Calculated properties

Q: What does r2SCAN give for KCuPdSe5 in P21/m?
A: The electron effective mass along the b axis is 1.2 m₀, the effective mass mn* for electrons 8° away from the a axis is 1.5 m₀ and the electron mass 8° off the ab-plane normal is 3.5 m₀.

Task: estimate the r2SCAN+rVV10 result for orthorhombic francium cerium silver sulfide FrCeAgS₃ in Cmcm.
Answer: electron effective mass along a 34 m₀

Q: What does r2SCAN+rVV10 give for trigonal ordered Rb₁.₅K₀.₅NaBi in P3m1?
A: The mn* parallel to the (001) plane is 0.10 m₀ and the electron effective mass along c is 0.15 m₀.

Task: estimate the r2SCAN result for alpha-strontium monouranate.
Answer: mn* parallel to the (001) plane 2.7 m₀

Q: What does r2SCAN+rVV10 give for orthorhombic thallium gold plutonium telluride TlAuPuTe₃ in Cmcm?
A: The electron effective mass along a is 5.8 m₀, the electron effective mass along c is 17 m₀ and the electron effective mass along the b axis is 30 m₀.

Q: What does r2SCAN+rVV10 give for KYGeS3 in P21/m?
A: The electron effective mass along the b axis is 0.18 m₀, the effective mass mn* for electrons 8° away from the a axis is 4.0 m₀ and the electron mass 8° off the ab-plane normal is 21 m₀.

Task: estimate the r2SCAN+rVV10 result for monoclinic thallium cerium plutonium sulfide Tl₂CePuS₄ in P2/m.
Answer: effective mass mn* for electrons 2° away from the a axis 4.0 m₀, electron effective mass along the b axis 11 m₀ and electron mass 2° off the ab-plane normal 26 m₀

Task: estimate the r2SCAN result for orthorhombic bismuth zinc indium sulfide BiZnInS₄ in Imma.
Answer: electron effective mass along a 0.18 m₀, electron effective mass along the b axis 0.25 m₀ and electron effective mass along c 0.33 m₀

Q: What does r2SCAN give for monoclinic EuYAl₆B₈O₂₄ in C2?
A: The electron effective mass along a is 18 m₀.

Q: What does r2SCAN+rVV10 give for orthorhombic strontium magnesium bismuth antimonide Sr₂MgBiSb in Cmc2₁?
A: The electron effective mass along a is 0.14 m₀, the electron effective mass along c is 0.70 m₀ and the electron effective mass along the b axis is 0.81 m₀.

Task: estimate the r2SCAN+U result for orthorhombic rubidium potassium chromium oxide RbK₂CrO₄ in Fmm2.
Answer: electron effective mass along the b axis 4.0 m₀, electron effective mass along a 5.1 m₀ and electron effective mass along c 26 m₀

Task: estimate the r2SCAN+rVV10 result for monoclinic silver antimony diselenide in C2/c.
Answer: electron effective mass along the b axis 0.30 m₀, electron mass 8° off the ab-plane normal 0.49 m₀ and effective mass mn* for electrons 8° away from the a axis 2.1 m₀